- rutile-structured TiO2 with Ti-site Ge substitution (5 in 8 f.u.), one quasi-random cell, stress-free, space group Immm: DD-PBE0 on r2SCAN+rVV10 geometries (remark: not checked against measurements) calculated VBM–CBM gap 3.44 eV
- Ba-doped tetragonal (P42/nmc) Hf0.5Zr0.5O2 with Ba on 3.12% of cation sites and compensating vacancies on 1.56% of O sites, stress-free, one quasi-random Zr16Hf15BaO63 cell: DFT-HSE06 (remark: not checked against measurements; the tetragonal cell is distorted, and is tetragonal only on average) calculated VBM–CBM gap (counting any defect levels) 5.67 eV
- (Al, F) co-doped rutile TiO2 with 1 Al replacing Ti and 1 F replacing O in 8 formula units, lowest arrangement found, (110) film clamped to the lattice of RuO2, space group Cm: DFT-PBEsol (remark: not checked against measurements) calculated VBM–CBM gap 2.13 eV
- perovskite SrTiO3 with 1 La for Sr and 1 Al for Ti in 4 formula units, lowest arrangement found, (111) film at +2% biaxial strain, space group P1: DFT (LDA) (remark: not checked against measurements; for one orientation of the dopants) calculated VBM–CBM gap 1.96 eV
- Y-doped tetragonal (P42/nmc) Hf0.5Zr0.5O2 with Y on 12.5% of cation sites and compensating vacancies on 3.12% of O sites, clamped to the polar phase's (111) plane at 0% biaxial strain, in its own lowest orientation, one quasi-random Hf14Zr14Y4O62 cell: HSE06 on r2SCAN+rVV10 geometries (remark: not checked against measurements; the tetragonal cell is distorted, and is tetragonal only on average) calculated VBM–CBM gap (counting any defect levels) 5.45 eV
- wurtzite Al0.67Sc0.33N alloyed with Ga at 16.7% of the cation sites, (0001) film at 0% biaxial strain, one quasi-random Al24Sc16Ga8N48 cell, uniform polarization reversal through the layered hexagonal structure: HSE06 on r2SCAN+rVV10 geometries calculated VBM–CBM gap (at the transition state) 2.72 eV
- monoclinic P21/c phase of ZrO2 with 1.56% of the O atoms removed for charge compensation and 6.25% of the cations replaced by Y, layer by layer, in adjacent cation planes normal to the b axis of the ferroelectric phase, stress-free, Zr30Y2O63 cell: DFT-HSE06 (remark: not checked against measurements) calculated VBM–CBM gap (counting any defect levels) 5.16 eV
- defective monoclinic ZrO2 (P21/c) containing non-charge-compensated O vacancies, 4.69% of O sites, stress-free, Zr32O61 cell: DFT (LDA) (remark: not checked against measurements) calculated VBM–CBM gap (counting any defect levels) 0.50 eV
- wurtzite Al0.75Sc0.25N with Si on 6.25% of the cation sites and compensating vacancies on 2.08% of the cation sites, (0001) film at -1% biaxial strain, one quasi-random Al32Sc12Si3N48 cell: HSE06 on r2SCAN+rVV10 geometries (remark: this method missed its lab check) calculated VBM–CBM gap (counting any defect levels) 4.01 eV
- α-In2Se3/α-In2Se3 bilayer (top layer fourfold side down, bottom layer fourfold side up, stacking AcBbA BcCaB), at -2% biaxial strain, sites lettered from the bottom, anions in capitals: rev-vdW-DF2 (remark: not checked against measurements; a layer's own planes slip at some shifts, so it may keep its form only by symmetry) calculated VBM–CBM gap 0.47 eV
- sphalerite-structure AlN:B (20.8 at.% of cations), stress-free, one quasi-random Al38B10N48 cell: HSE06 on r2SCAN+rVV10 geometries (remark: this method missed its lab check) calculated VBM–CBM gap (counting any defect levels) 4.06 eV
- tetragonal (P42/nmc) Hf0.5Zr0.5O2 with Ca on 6.25% of the cation sites and compensating vacancies on 3.12% of the O sites, clamped to the polar phase's (001) plane at +2% biaxial strain, in its own lowest orientation, one quasi-random Hf15Zr15Ca2O62 cell: r2SCAN+rVV10 (remark: not checked against measurements; the tetragonal cell is distorted, and is tetragonal only on average) calculated VBM–CBM gap (counting any defect levels) 4.47 eV
- Ca-doped polar orthorhombic Hf0.5Zr0.5O2 (Pca2₁) with Ca on 3.12% of cation sites and charge-compensating vacancies on 1.56% of O sites, (001) film at -2% biaxial strain, one quasi-random Zr16Hf15CaO63 cell, uniform polarization reversal through the tetragonal structure: HSE06 on r2SCAN+rVV10 geometries calculated VBM–CBM gap (at the transition state) 5.50 eV
- vacancy-compensated Ba-doped Hf0.5Zr0.5O2 (monoclinic, P21/c) with 6.25% Ba on cation sites and 3.12% vacancies on O sites, stress-free, one quasi-random Hf15Zr15Ba2O62 cell: DFT (LDA) (remark: not checked against measurements) calculated VBM–CBM gap (counting any defect levels) 3.78 eV
- polar orthorhombic (Pca21) ZrO2 with La on 6.25% of the cation sites and compensating vacancies on 1.56% of the O sites, (001) film at -2% biaxial strain, one quasi-random Zr30La2O63 cell: DFT-PBEsol (remark: not checked against measurements) calculated VBM–CBM gap (counting any defect levels) 3.44 eV
- rutile TiO2 with 1 Ti replaced by Al and 1 interstitial hydrogen in a supercell of 16 formula units, lowest arrangement found, stress-free, space group P1: HSE06 on r2SCAN+rVV10 geometries (remark: not checked against measurements; the rutile cell can't hold a distortion that may lower it) calculated VBM–CBM gap 3.48 eV
- wurtzite GaN with Li on 2.08% of the cation sites and Ti on 4.17% of the cation sites, stress-free, one quasi-random Ga45Ti2LiN48 cell: DFT-r2SCAN (remark: the same calculation in HSE06 missed its lab check) calculated VBM–CBM gap (counting any defect levels) 2.00 eV
- polar orthorhombic (Pca21) ZrO2 with Mg on 3.12% of the cation sites and compensating vacancies on 1.56% of the O sites, (111) film at -1% biaxial strain, one quasi-random Zr31MgO63 cell: DFT-r2SCAN (remark: not checked against measurements) calculated VBM–CBM gap (counting any defect levels) 4.07 eV
- polar orthorhombic (Pca21) HfO2, (011) film at -2% biaxial strain, uniform polarization reversal with the polar and spacer layers swapping roles: HSE06 on r2SCAN+rVV10 geometries calculated VBM–CBM gap (at the transition state) 6.37 eV
- Ba2O4Ti in Cmcm: HSE06 on r2SCAN+rVV10 geometries (remark: functionals give different space groups) calculated VBM–CBM gap 3.53 eV
- Sc-substituted anatase TiO2 with 4 Sc on the Ti sublattice and 2 vacancies on the O sublattice per 8 f.u., lowest arrangement found, stress-free, space group C2/m: HSE06 on r2SCAN+rVV10 geometries (remark: not checked against measurements; the anatase cell is partly reconstructed) calculated VBM–CBM gap 5.48 eV
- polar o-HfO2 with 6.25% of the cations replaced by Ce, stress-free, one quasi-random Hf30Ce2O64 cell, uniform polarization reversal with the polar and spacer layers swapping roles: HSE06 on r2SCAN+rVV10 geometries (remark: another path to the same state is lower) calculated VBM–CBM gap (at the transition state) 4.14 eV
- polar o-Hf0.5Zr0.5O2 with 6.25% of the cations replaced by Ti, clamped to the polar phase's (111) plane at +3% biaxial strain, in its own lowest orientation, one quasi-random Hf15Zr15Ti2O64 cell: HSE06 on r2SCAN+rVV10 geometries (remark: not checked against measurements) calculated VBM–CBM gap (counting any defect levels) 4.72 eV
- wurtzite-structure Al0.75Sc0.25N with 18.8% cation-site occupancy by germanium and 6.25% charge-compensating metal-site vacancies, stress-free, one quasi-random Al24Sc12Ge9N48 cell: HSE06 on r2SCAN+rVV10 geometries (remark: this method missed its lab check) calculated VBM–CBM gap (counting any defect levels) 3.62 eV
- vacancy-compensated P42/nmc HfO2 with 12.5 cation% Al and 3.12% of the O sites empty (dopants filling adjacent cation layers in sequence, layer normal along c of the polar phase), stress-free, Hf28Al4O62 cell: r2SCAN+rVV10 (remark: not checked against measurements; the tetragonal cell is distorted, and is tetragonal only on average) calculated VBM–CBM gap (counting any defect levels) 4.79 eV
- polar orthorhombic (Pca21) Hf0.5Zr0.5O2 with Sr on 3.12% of the cation sites and compensating vacancies on 1.56% of the O sites, stress-free, one quasi-random Zr16Hf15SrO63 cell, uniform polarization reversal with the polar and spacer layers swapping roles: HSE06 on r2SCAN+rVV10 geometries calculated VBM–CBM gap (at the transition state) 5.42 eV
- P42/nmc-phase ZrO2 with 1.56% O-site vacancies left uncompensated, stress-free, Zr32O63 cell: DFT (LDA) (remark: not checked against measurements) calculated VBM–CBM gap (counting any defect levels) 1.04 eV
- wurtzite AlN with Si on 18.8% of the cation sites and compensating vacancies on 6.25% of the cation sites, stress-free, one quasi-random Al36Si9N48 cell, uniform polarization reversal through the layered hexagonal structure: HSE06 on r2SCAN+rVV10 geometries calculated VBM–CBM gap (at the transition state) 4.27 eV
- polar orthorhombic (Pca21) HfO2 with Si on 6.25% of the cation sites, (111) film at +2% biaxial strain, one quasi-random Hf30Si2O64 cell, lowest unconstrained path found for polarization reversal in 32 formula units: HSE06 on r2SCAN+rVV10 geometries (remark: the polar phase is strongly distorted) calculated VBM–CBM gap (at the transition state) 6.09 eV
- rock salt ZnO with Li on 25% of the cation sites and Sc on 25% of the cation sites, stress-free, one quasi-random Zn24Li12Sc12O48 cell: HSE06 on r2SCAN+rVV10 geometries (remark: this method missed its lab check) calculated VBM–CBM gap (counting any defect levels) 4.40 eV
- Ba-doped polar orthorhombic ZrO2 (Pca2₁) with Ba on 3.12% of cation sites and charge-compensating vacancies on 1.56% of O sites, (001) film at +2% biaxial strain, one quasi-random Zr31BaO63 cell, lowest unconstrained path found for polarization reversal in 32 formula units: HSE06 on r2SCAN+rVV10 geometries calculated VBM–CBM gap (at the transition state) 5.11 eV
- wurtzite AlN with B on 8.33% of the cation sites and Lu on 8.33% of the cation sites, stress-free, one quasi-random Al40B4Lu4N48 cell, uniform polarization reversal through the layered hexagonal structure: HSE06 on r2SCAN+rVV10 geometries calculated VBM–CBM gap (at the transition state) 3.85 eV